DFT results

We ran r2SCAN+U+rVV10 on Cs2VBr5Cl (space group Fmm2) and found that its formation energy is -1.51 eV/atom.
When VFe9Al2 (space group P4/mmm) is calculated with r2SCAN, the formation energy is -0.10 eV/atom.
We ran r2SCAN on BMg₂Ni₆ (space group Fm-3m) and found that its formation energy is -0.23 eV/atom.
We ran r2SCAN+rVV10 on RbCeAuS3 (space group Cmcm) and found that its formation energy is -1.48 eV/atom.
We ran r2SCAN+rVV10 on gray arsenic (space group R-3m) and found that its formation energy is 0.00 eV/atom. Measurements on As (yellow) find a formation enthalpy of 14.6 kJ/mol (relative to grey arsenic).
When Ag₃GaS₃ (space group P2₁/c) is calculated with r2SCAN, the formation energy is -0.38 eV/atom.
We ran r2SCAN on FeIn₅Sc (space group P4/mmm) and found that its formation energy is -0.19 eV/atom.
We ran r2SCAN on Cu₃Hf₈Rh (space group P4/mmm) and found that its formation energy is -0.27 eV/atom.
When Ac₂Ba₂Mn₄O₁₁ (space group Cmmm) is calculated with r2SCAN+U, the formation energy is -2.81 eV/atom.
When Ba₂O₆PbPu (space group Fm-3m) is calculated with r2SCAN+U, the formation energy is -2.69 eV/atom.
When AsGeP (space group P1) is calculated with r2SCAN+rVV10, the formation energy is 0.07 eV/atom.
When NiRu₂Sc₆ (space group Fmmm) is calculated with r2SCAN, the formation energy is -0.41 eV/atom.